First-principles data

The etch step (*O)3Si(OH) + H2O(g) → (*O)2Si(OH)2 + *OH (H2O breaking the Si-O back bond) on α-quartz SiO2(10-10) with 7.6 vicinal silanols per nm² (1.31 nm² cell) was studied in transition-state theory on rev-vdW-DF2//r²SCAN+rVV10 (remark: r2SCAN+rVV10 missed its lab check on barriers), where its log10 of the rate of passage through the TS in s⁻¹ per free site from the gas-phase reactant at 1 Torr and 25 °C equals -21.1, its log10 of the rate of passage through the TS in s⁻¹ per free site from the gas-phase reactant at 1 Torr and 250 °C equals -11.3, its log10 of the rate of passage through the TS in s⁻¹ per free site from the gas-phase reactant at 1 Torr and 600 °C equals -6.0, its log10(k/s⁻¹) for barrier crossing from the adsorbed state at 25 °C equals -19.6, its log10(k/s⁻¹) for barrier crossing from the adsorbed state at 250 °C equals -5.9 and its log10(k/s⁻¹) for barrier crossing from the adsorbed state at 600 °C equals 1.4.

The etch step (*Ge)GeCl3 + HCl(g) → *GeH + GeCl4(g) (HCl breaking the last Ge-Ge back bond) on (111) surface of germanium with every outermost atom terminated by a single hydrogen atom (1.25 nm² cell) was studied in transition-state theory on RPBE//r²SCAN+rVV10 (remark: r2SCAN+rVV10 missed its lab check on barriers), where its log10 of the rate of passage through the TS in s⁻¹ per free site from the gas-phase reactant at 1 Torr and 25 °C equals -36.3, its log10 of the rate of passage through the TS in s⁻¹ per free site from the gas-phase reactant at 1 Torr and 250 °C equals -19.6 and its log10 of the rate of passage through the TS in s⁻¹ per free site from the gas-phase reactant at 1 Torr and 600 °C equals -10.5.